We ran rev-vdW-DF2 on SiH2OC(CF3)(CHC(CF3)(O))/Rh(100) (remark: some starts fell apart, so it may be short-lived) and found that its internal Si-H bond length of the adsorbate is 1.50 Å and its max. C-F bond length (adsorbate) is 1.36 Å.